Task: estimate the harmonic transition-state theory on r2SCAN+rVV10//rev-vdW-DF2 result for cod* + O* -> cyclo[CH2CH2CHCHCH2CHCHCH]* + OH* on rhodium (100) (cod: 1,5-cyclooctadiene) (remark: the same calculation in rev-vdW-DF2 missed its lab check on barriers; a lower path, on which other bonds change too, may exist).
Answer: log10 of the forward rate constant in s⁻¹ (200 °C, per site at unit coverages) 1.2, log10 of the forward rate constant in s⁻¹ (300 °C, per site at unit coverages) 3.3, log10 of the forward rate constant in s⁻¹ (400 °C, per site at unit coverages) 4.8 and log10 of the backward rate constant in s⁻¹ (300 °C, per site at unit coverages) -1.6

Q: What does r2SCAN+rVV10 give for the etch step (*N)2(*NH)SiF + HF(g) + NH3(g) → (*N)(*NH)SiF2 + *NH + NH3(g) (HF breaking the Si-N back bond (to *N), with NH3 as the proton's relay) on Si3N4 (amorphous, surface NH2: 4.3 nm⁻², surface NH: 4.3 nm⁻²) (at the Si that starts bonded to F at 1.61, N at 1.70, N at 1.78 and N at 1.82 Å, whose 1.78 Å bond breaks, 1.16 nm² cell) (remark: this method missed its lab check on barriers; a higher saddle may lie on the way; its edge-sharing tetrahedra may be unusually reactive; one patch of a glass that a learned potential made; one site of one small amorphous model; other bonds change too; the saddle covers only part of the step; the surface is metastable, as it has a lower form)?
A: The activation barrier (from an intermediate) is 2.22 eV, the transition-state energy (relative to the separated reactants) is -0.39 eV and the reverse barrier (from an intermediate) is 1.72 eV.

Q: What does HSE06 give for the (In_Ga–N_i) defect complex in GaN (net spin 1 μB at charge 0 and 0 μB at charge -1) (remark: the pair isn't bound at some charges; such energies were too low in their lab check)?
A: The vertical photoionization energy (electron release from charge -1) is 1.44 eV and the vertical emission energy if radiative (hole capture at charge -1) is 1.78 eV.

Task: estimate the r2SCAN+rVV10 result for the reaction Mg-O + NH3 → Mg-NH2 + H-O of one molecule with one Mg-O bond in MgSiO3 in the amorphous state (at one 2.09 Å bond picked as typical, with the attacked Mg bonded to 5 O, and the leaving O to 1 Si and 3 Mg at angles of 91°, 95° and 104° to the bond, with the molecule beside it, before it reacts) (remark: a learned potential made the glass; other bonds change too).
Answer: Bader charge of the attacked Mg 1.69 e, Bader charge of the leaving O -1.65 e, Bader charge of the molecule's N -1.46 e and Bader charge of the transferred H 0.44 e

Task: estimate the RPBE result for ZrSi2 (Cmcm) (C49 structure, axes c < a < b, in shear on (100) along [001], other stresses relaxed) (remark: past the first instability in r2SCAN).
Answer: true shear stress (at 14% shear strain) 13.7 GPa, true shear stress (at 17.5% shear strain) 15.5 GPa, true shear stress (at 21% shear strain) 16.4 GPa, true shear stress (at 24.5% shear strain) 16.7 GPa and true shear stress (at 28% shear strain) 16.2 GPa

Task: estimate the r2SCAN result for a Ga atom (bonded to 4 O; to 5 O without the defect; 2.28 Å from the defect) at an O vacancy (charge +2; the missing O was bonded to 1 In, 2 Ga and 1 Zn; nearest metals In at 2.2 Å, Ga at 2.3 Å, Ga at 2.3 Å, Zn at 2.4 Å and Ga at 3.2 Å) in amorphous multicomponent oxide with In, Ga and Zn cations in a mole ratio of 1:2:1 (remark: such values missed their lab check; a learned potential made the glass; includes a lasting rearrangement of the glass).
Answer: quadrupole coupling C_Q of ⁷¹Ga -9.9 MHz and field-gradient asymmetry η 0.75

Q: What does RPBE-D3(0) on r2SCAN+rVV10 geometries give for one Br atom on free-standing monolayer 1H-WS2 with two S vacancies, one in each face and as close as they can be (at the transition state for passing through) (remark: bonds of the sheet break open; new bonds form within the sheet; an electronic state is unsure)?
A: The net spin moment is 1 μB.

Task: estimate the PBEsol ΔSCF on r2SCAN+rVV10 geometries result for an N atom (in C2H6N; bonded to 2 C, and to Si of the surface) of reacted Ta(NMe2)5 (split into C8H24N4Ta (on Co and Si) and C2H6N (on Si)) on bare CoSi2(111), ending in a Si-Co-Si trilayer (coverage 0.91 per nm²) (remark: not checked against measurements; other products may be lower).
Answer: core-level N 1s binding-energy shift (relative to N bonded to 2 C and Ta in gaseous Ta(NMe2)5, a mean over 5 such atoms, after adding the adsorbate-free surface's work function) 0.34 eV

Task: estimate the r2SCAN+rVV10//rev-vdW-DF2 result for the reaction Hf(CH3)2Cp2* → Hf(cyclo[CCHCHCHCH])(CH3)2(Cp)* + H* on Si-terminated HfSi(210) (axes b < c < a) (remark: this method puts whole depositions too far uphill; an adsorbate's ring lies on the surface, and has nearly left its metal).
Answer: reaction energy (each species adsorbed separately) -0.47 eV

Task: estimate the HSE06 result for the (C_Al–Va_Al) defect complex in α-Al2O3 (R-3c) (charge +2, spin 2, about C1 symmetry, nucleus: O with 4 Al at 1.87 to 2.00 Å, 9.22 Å from the atom with the most spin) (remark: the ground state is unsure).
Answer: net p spin on the atom (in its PAW sphere) 0.129 electrons

Task: estimate the ωB97M-V//ωB97X-D3(BJ) result for the gas-phase protolysis Ru(Me-amd)2(CO)2 + HI → Ru(Me-amd)I(CO)2 + HMe-amd (HMe-amd: N,N'-dimethylacetamidine, Me-amd: N,N'-dimethylacetamidinate) (remark: this method missed its lab check on activation energies).
Answer: transition-state enthalpy at 298 K (relative to the separated reactants, singlet path, step 2 of 2) -44.9 kJ/mol

Task: estimate the binary-encounter-Bethe (BEB) theory on G0W0 levels//ωB97X-D3(BJ) result for gaseous SnH3(OH) (name: trihydrido(hydroxo)tin) (remark: not checked against measurements).
Answer: total electron-impact ionization cross section at 100 eV 6.78 Å², total electron-impact ionization cross section at 200 eV 5.30 Å², total electron-impact ionization cross section at 500 eV 3.08 Å² and total electron-impact ionization cross section at 1000 eV 1.85 Å²

Task: estimate the rev-vdW-DF2 result for atomic Br adsorbed on Al-terminated Al3Ta(110) precovered with 7.2 Br per nm² (1.4 nm² cell) (remark: the surface itself rearranges; the layer rearranges into a lower form than its reference; the layer has a lower arrangement that the search missed; may include a further rebuilding of the surface).
Answer: net Bader charge on the adsorbate -0.77 e, work function change on adsorption 0.22 eV and highest harmonic wavenumber of the adsorbate 161 cm-1

Q: What does PBE0-D3(BJ) on r2SCAN+rVV10 geometries give for the reaction Al-O + HCl → Al-Cl + H-O of one molecule with one Al-O bond in Zr2Al2O7 in the amorphous state (mean over 3 typical bonds) (remark: the same calculation in r2SCAN+rVV10 missed its lab check on reaction energies; a learned potential made the glass; the search is unsure in glasses with a metal; many such bonds gave no path; at some sites the attacked bond doesn't fully break; at some sites it includes a lasting rearrangement of the glass)?
A: The reaction energy (from the free gas and the empty glass, negative if favourable) is 1.55 eV.

Q: What does r2SCAN give for vacancy-mediated beryllium diffusion in TaN (P-62m) (on Ta's site, paired with a vacancy of Ta, rich limits set by the pure elements or spontaneous vacancies, ignoring other compounds) (remark: this method missed its lab check; may not be converged with the cell's size; diffusion in real samples may be far faster)?
A: The activation energy of diffusion with equilibrium vacancies (Ta-rich) is 7.09 eV and the activation energy of diffusion with equilibrium vacancies (N-rich) is 4.39 eV.

Task: estimate the PBEsol on HSE06 geometries result for Sc on Zr's site next to Ta on Zr's site in monoclinic ZrO2 (P21/c) (charge -1, spin 1/2, about C1 symmetry, nucleus: Zr with 7 O at 2.06 to 2.26 Å, 3.47 Å from the atom with the most spin).
Answer: net spin on the atom (in its Voronoi cell) 0.032 electrons